Simulation summary

DFT-r2SCAN predicts that CsCm(SeO4)2 (P-3) has a valence-band separation Ev1 − Ev2 within the VBM spin channel of 0.01 eV. DFT-r2SCAN predicts that Cu2O5Se (C2/c) has a valence-band separation Ev1 − Ev2 within the VBM spin channel of 0.15 eV. r²SCAN+U predicts that CmV(PO4)2 (C2) has a valence-band separation Ev1 − Ev2 within the VBM spin channel of 0.30 eV. r²SCAN+U predicts that AgMn(PO4)2 (C2/m) has a valence-band separation Ev1 − Ev2 within the VBM spin channel of 0.17 eV. r²SCAN+U+rVV10 predicts that Cl3IW (C2/c) has a valence-band separation Ev1 − Ev2 within the VBM spin channel of 0.13 eV. r²SCAN+U gives BaDy2MnO5 (Pnma) a valence-band separation Ev1 − Ev2 within the VBM spin channel of 0.00 eV. r²SCAN+rVV10 gives Cl8Cu2KV (P-1) a valence-band separation Ev1 − Ev2 within the VBM spin channel of 0.24 eV. r²SCAN+rVV10 predicts that I6PdTc (C2/m) has a valence-band separation Ev1 − Ev2 within the VBM spin channel of 0.14 eV.